DFT results

[r²SCAN] Ga-Zn-O in the amorphous phase (Ga:Zn at. ratio 5:1), O atom (bonded to 3 Ga; 2.67 Å from the defect) (the higher in coupling of 2 such) at an O vacancy holding two H (charge +2; as one H on metal and a hydroxyl; the missing O was bonded to 3 Ga; nearest metals Ga at 1.8 Å, Ga at 1.8 Å, Ga at 2.5 Å, Ga at 3.3 Å and Ga at 3.4 Å) (remark: such values missed their lab check; a learned potential made the glass): electric quadrupole coupling constant C_Q of the O-17 nucleus = 5.66 MHz, η (EFG) = 0.16
[RPBE] cobalt metal (Co) (No. 225), He–vacancy complex, ferromagnetic state, He–vacancy complex with 12 Co nearest neighbours, vacancy cost included, He chemical potential from He gas (remark: not checked against measurements): solution energy E_sol excluding zero-point energy = 3.80 eV, ZPE-corrected solution energy = 3.88 eV
[r²SCAN] an α-In2Se3-type monolayer of In2Se2Te (Se-In-Se-In-Te from the bottom), relaxed from a polar start, fourfold metal below and sixfold above (remark: not checked against measurements; another form is lower than the polar one): valence band maximum with respect to the top-surface vacuum level = -5.606 eV, vacuum-aligned CBM (top-side vacuum reference) = -5.432 eV
[HSE] an O vacancy with 2 N in place of 2 O beside it near the interface of amorphous HfO2 on amorphous Al2O3, 0.1 Å into the amorphous Al2O3 from interface 1 (remark: one site in one model; this method missed its lab check): Fermi-contact term A_iso for N-14, atom of highest spin density, q = +3 = 35.4 MHz
[r²SCAN] elemental ruthenium (Ru) (No. 194), periodically ordered alloy containing 1 Ge_Ru per 16 Ru lattice sites, electrically neutral P-6m2 cell of Ru15Ge, tensile test along [0001], fully relaxed apart from the imposed strain (remark: run without spin, though a magnetic state lies lower at the highest stress): length of the most stretched Ru–Ge bond at 10% tensile strain = 2.926 angstrom, length of the most stretched Ru–Ge bond at 11.2% tensile strain = 2.966 angstrom, length of the most stretched Ru–Ge bond at 12.5% tensile strain = 3.017 angstrom, length of the most stretched Ru–Ge bond at 15% tensile strain = 3.110 angstrom
[r2SCAN+rVV10] supported Sb cluster (3 atoms) on clean TiO2(110) in the rutile structure, most stable flat-lying geometry (remark: depends on the slab's thickness): shortest intracluster Sb–Sb distance = 2.77 angstrom, shortest adsorbate–O(surface) distance = 2.06 angstrom, Bader net charge on the supported cluster (positive = electron-deficient) = 0.91 e, Hirshfeld-partitioned net spin moment on the supported cluster = 0.0 μ_B, adhesion energy relative to the free cluster frozen in its supported geometry (positive = bound) = 2.10 eV
[HSE] boron nitride (BN) (No. 216), Mg substitutional on B, charge 0, spin 1/2, about C3v symmetry, nucleus: B with 4 N at 1.55 to 1.57 Å, 2.74 Å from the atom with the most spin, mean of 3 alike (remark: in a test radical the isotropic part was over 25% off the all-electron value): A(¹¹B) principal value (smallest in magnitude) = -3.30 MHz, ¹¹B principal hyperfine component A2 (intermediate in magnitude) = -4.68 MHz, ¹¹B hyperfine tensor eigenvalue of largest magnitude = -5.41 MHz, core contribution to A_iso(¹¹B) = 0.47 MHz
[harmonic transition-state theory on r2SCAN+rVV10//rev-vdW-DF2] SiBrCH3* dissociation into CH3* and SiBr* on W(110) (remark: the same calculation in rev-vdW-DF2 missed its lab check on barriers; the path may rise further; only an estimate, as no saddle converged): log₁₀ of the forward rate constant kf (s⁻¹) at 200 °C = 11.0, log₁₀ of the forward rate constant kf (s⁻¹) at 300 °C = 11.4, log₁₀ of the forward rate constant kf (s⁻¹) at 400 °C = 11.8, log10 kb (s⁻¹ per site, unit coverages) at 300 °C = -21.4